Simulation summary

Within optB88-vdW//rev-vdW-DF2, the reaction CH3C(O)CHCHCHCH* + O* → CH2C(O)CHCHCHCH* + OH* on Pt(111) (remark: not checked against measurements) is found to have a ΔrE for separately adsorbed species of -0.02 eV.
Within rev-vdW-DF2//r2SCAN+rVV10, the reaction I* + H* → HI(g) (recombinative desorption) at the two atoms of one dimer (Ge-I and Ge-H) on otherwise chlorine-terminated Si(001)-2×1 surface (in-plane supercell area of 2.36 nm²) (remark: not checked against measurements) is found to have a reaction energy ΔE with the products at infinite separation of 2.10 eV, a surface reaction energy before desorption of the gaseous product of 1.30 eV and a gaseous product desorption energy of 0.79 eV.
The reaction SbH2* → SbH* + H* (decomposition of an adsorbed fragment; the group's H moves to a surface Si atom that is three or more bonds from its site, and its Sb atom bonds to a surface Si atom that is bonded to its site) at the two atoms of one dimer (Si-SbH2 and Si-H) on (001)-(2×1) surface of Si, clean away from the reaction site (A = 2.36 nm² per surface cell) was studied in rev-vdW-DF2//r2SCAN+rVV10 (remark: not checked against measurements; a bare dimer is flat rather than buckled in some state), where its reaction energy (negative = exothermic) equals -0.11 eV and its reaction energy to the product, at the best site found equals -1.23 eV.
Within rev-vdW-DF2, the reaction H2* + F* → HF* + H* on Al-terminated D023-ZrAl3(110) (remark: not checked against measurements) is found to have a ΔrE for separately adsorbed species of 1.38 eV.
Within rev-vdW-DF2 on r2SCAN+rVV10 geometries, the reaction Si-Si + HBr → Si-Br + H-Si of one molecule with one Si-Si bond in amorphous SiOₓ with x = 1.75 (modelled as Si40O70) (lowest found in a search over such bonds) (remark: the same calculation in r2SCAN+rVV10 missed its lab check on reaction energies; the glass is a bond-switching model) is found to have a reaction energy relative to the gas-phase molecule and the pristine glass (negative = exothermic) of -0.67 eV.
the reaction Hf(NH2)(Cp)* → HfCp(NH)* + H* on Hf/N-terminated HfN(100) was studied in rev-vdW-DF2 (remark: this method puts whole depositions too far uphill), where its ΔrE for separately adsorbed species equals -0.20 eV.
Within optB88-vdW//rev-vdW-DF2, CCCO* → C2* + CO* on Rh(100) (remark: not checked against measurements) is found to have a ΔrE for separately adsorbed species of -0.42 eV.
CH2C(O)CHCCH_ads → CH2C(O)CHCC_ads + H_ads on aluminum-terminated NiAl(100) was studied in r2SCAN+rVV10//rev-vdW-DF2 (remark: not checked against measurements), where its ΔrE for separately adsorbed species equals 0.33 eV.
HCHO(ad) → HCO(ad) + H(ad) on Mo(110) with toluene precoverage 1.1 nm⁻² (in-plane cell area 1.75 nm²) was studied in r2SCAN+rVV10//rev-vdW-DF2 (remark: not checked against measurements), where its ΔrE for separately adsorbed species equals -0.52 eV.
The reaction Si-Si + H2S → Si-SH + H-Si of one molecule with one Si-Si bond in hydrogenated amorphous silicon carbide (SiC:H) with 42% H (modelled as Si40C44H60) (at one 2.39 Å bond picked as typical, with the attacked Si bonded to 1 H, 2 C and 1 Si, and the leaving Si to 2 C and 2 Si at angles of 95°, 115° and 130° to the bond) was studied in PBE0-D3(BJ) on r2SCAN+rVV10 geometries (remark: the same calculation in r2SCAN+rVV10 missed its lab check on reaction energies; the glass is a bond-switching model), where its reaction energy relative to the gas-phase molecule and the pristine glass (negative = exothermic) equals 1.10 eV.
The etch step *OH + *OH → *O + H2O(g) (H2O forming from OH and a neighbouring OH; once the site has reacted with 2 HCl) on bare bixbyite In2O3(111) slab (simulation cell of 1.78 nm²) was studied in RPBE//r2SCAN+rVV10 (remark: not checked against measurements; the initial surface may have a lower form; the product is barely a minimum), where its reaction energy to the adsorbed final state, before desorption equals 1.32 eV.
the decomposition of chemisorbed or physisorbed CH3C(O)CHC(CH2)O to surface-bound CH2C(O)CHC(CH2)O and H on Al/Ru-terminated RuAl(110) was studied in optB88-vdW//rev-vdW-DF2 (remark: not checked against measurements), where its ΔrE for separately adsorbed species equals -0.07 eV.
Within RPBE//rev-vdW-DF2, the cleavage of one H atom from adsorbed SiHBr2 to form SiBr2* and H* on the Sc/Si termination of ScSi(010) (axes chosen so that c < a < b) (remark: not checked against measurements; an adsorbate has partly split) is found to have a ΔrE for separately adsorbed species of -0.20 eV.
CH3NH_ads → CH3N_ads + H_ads on aluminum-terminated Ni2Al3(10-11) was studied in RPBE//rev-vdW-DF2 (remark: not checked against measurements), where its ΔrE for separately adsorbed species equals 0.14 eV.
Within ωB97M-V//r2SCAN+rVV10, the reaction CH3* + H* → CH4(g) (recombinative desorption) at two bonded surface atoms (In-CH3 and N-H) on otherwise clean (10-10)-oriented GaN surface (A = 1.32 nm² per surface cell) (remark: not checked against measurements) is found to have a reaction energy ΔEr to the isolated products of 2.08 eV, a surface reaction energy excluding product desorption of 1.74 eV and a product desorption energy of 0.34 eV.
Within r2SCAN+rVV10, the reaction N-H* + N-Ta(NMe2)4* → (N)2Ta(NMe2)3* + HNMe2 (later ligand exchange; following N-H* + Ta(NMe2)5 → N-Ta(NMe2)4* + HNMe2; the grafted Ta is bonded to one NH of the surface) on β-Si3N4(0001) (NH2: 6.0/nm², NH: 6.0/nm²) (in-plane supercell area of 1.50 nm²) (remark: not checked against measurements) is found to have a best-site reaction energy to the separated products of 0.62 eV.